DFT results

crystal & case & method & remark & result \\
\hline
interstitial H near the interface of ZrO2/SiO2 on Si(001) & 0.7 Å into the amorphous SiO2 from interface 2, the first interface of SiO2 with ZrO2, bonded to 1 O at charge +1, bonded to 1 Si at charge -1, Fermi level at the VBM of Si, against H2 molecules & HISS & one site in one model; not checked against measurements & formation energy (charge +1) -0.68 eV \\
reaction Co(acac)3(g) + 2 SiH4(g) → CoSi2(s) + 3 CH3CCH(g) + 6 CO(g) + 17/2 H2(g) & acac: acetylacetonate & ωB97M-V with measured sublimation enthalpies and rev-vdW-DF2's formation energy of the solid & this method missed its lab check & reaction enthalpy at 298 K 9.43 eV \\
amorphous InGaZnO$_{4}$ quenched at 3 K/ps & O atom (neighbours Ga at 1.88 Å (which has 4 O), Ga at 2.03 Å (5 O), In at 2.12 Å (5 O); 2.09 Å from the defect) at an O vacancy (charge +2; the missing O was bonded to 1 In, 1 Ga and 2 Zn; nearest metals Ga at 1.9 Å, In at 2.1 Å, Zn at 2.5 Å, Zn at 2.5 Å and In at 3.7 Å) & r²SCAN with half a core hole & such values missed their lab check; a learned potential made the glass & shift of the onset of the O K-edge absorption (relative to the same atom without the defect) -0.39 eV; shift of the centroid of the O K-edge absorption (relative to the same atom without the defect) -0.09 eV \\
a bilayer of PtSSe (S-Pt-Se from the bottom) on PtSe2 in AbC BaC stacking & sites lettered from the bottom, anions in capitals, strained to a common lattice & optB86b-vdW & not checked against measurements; sensitive to the choice of valence shells & energy relative to AbC AcB stacking -12.97 meV per unit cell; interlayer spacing between the facing atomic planes 2.725 Å \\
(110)-oriented silicon in which every top surface atom carries one H atom & etch step Br2(g) → Br (held as an anion, near the surface but with no covalent bond to it) + Br (on a further Si and its neighbour Si), with the surface's Si-Si parted (the first reaction of Br2 near the Si-Si chain bond of (*Si)(*SiH)2SiBr), periodic slab with a lateral area of 1.25 nm² & r²SCAN+rVV10 & - & Br-Br distance at the transition state (a bond that the reaction breaks) 2.59 Å \\
ferroelectric orthorhombic HfO$_{2}$ & defect pair of a Zr substitutional on Hf and a Ta substitutional on Hf, charge 0, spin 1/2, about C1 symmetry, nucleus: Zr with 7 O at 2.04 to 2.28 Å, part of the defect, 3.77 Å from the atom with the most spin & HSE06 & hardly checked against measurements for such a metal; the isotropic part is numerically unsure by about 3 MHz; the electron may be partly the host's own; the isotropic part lacks core polarization & isotropic ⁹¹Zr hyperfine coupling a 4.62 MHz \\
AlN & defect pair of an Al monovacancy and a Si substitutional on Al, μ$_{tot}$(q = -1) = 1 μB, μ$_{tot}$(q = -2) = 0 μB, q = -1 in a metastable atomic configuration & DD-r²SCAN & such values missed their lab check & emission width at 0 K (electron capture at charge -1) 0.59 eV; emission width at 0 K (hole capture at charge -2) 0.52 eV \\
the gas-phase dissociative electron attachment e⁻ + Cr(CO)4(PMe3) → Cr(CO)4⁻ + PMe3 & - & B2GP-PLYP-D3(BJ)//ωB97X-D3(BJ) & not checked against measurements; spin-contaminated & thermochemical threshold energy at 0 K 0.58 eV \\
(Mg, Si)-codoped w-AlN with Mg on 16.7% and Si on 16.7% of cation sites & (0001) epitaxial film, 0% biaxial strain, alloy modeled by one Al$_{32}$Mg$_{8}$Si$_{8}$N$_{48}$ SQS, polarization reversal of 48 formula units along the lowest path found without constraints & LDA & not checked against measurements & switching barrier 87.6 meV per formula unit \\
WS$_{2}$ & knocked-on sulfur atom, 2H polytype (3 W neighbours), 150-atom box at 0 K on the r2SCAN+rVV10 lattice, knock-on velocity parallel to [-0.18 -0.82 1 0.12], 50° from head-on at a bonded neighbour, clearing the W atom 3.9 Å ahead by 0.8 Å, single 11.9 eV knock-on run & r²SCAN molecular dynamics & - & kinetic energy of the struck atom (at 442.15 fs) 0.26 eV \\
clean Cu(111) surface & N atom (in C6H18N3Sn; bonded to 2 C and Sn, and to Cu of the surface) of reacted Sn(NMe2)4 (split into C6H18N3Sn (on Cu) and C2H6N (on Cu)), adsorbed at an areal density of 0.67/nm² & r²SCAN ΔSCF on r²SCAN+rVV10 geometries & not checked against measurements; other products may be lower & core-level N 1s binding-energy shift (relative to N bonded to 2 C and Sn in gaseous Sn(NMe2)4, after adding the adsorbate-free surface's work function) -0.63 eV; initial-state part of the N 1s shift (relative to N bonded to 2 C and Sn in gaseous Sn(NMe2)4, after adding the adsorbate-free surface's work function) 1.72 eV; final-state (screening) part of the N 1s shift (relative to N bonded to 2 C and Sn in gaseous Sn(NMe2)4, after adding the adsorbate-free surface's work function) -2.35 eV \\
CH$_{3}$OH* → CH$_{2}$OH* + H* on Rh(211) at an hfac precoverage of 1.7 nm⁻² & 1.78 nm² cell, hfac: hexafluoroacetylacetonate & rev-vdW-DF2 & the layer has a lower arrangement that the search missed; the layer rearranges into a higher form than its reference, and a lower one may exist; the search may have missed a lower arrangement of the layer & C-H distance in the transition state (breaking bond) 1.45 Å; magnitude of the transition state's imaginary frequency (rigid slab) 825 cm-1; net Bader charge on the adsorbate in the transition state 0.15 e; zero-point correction to the forward barrier -0.19 eV \\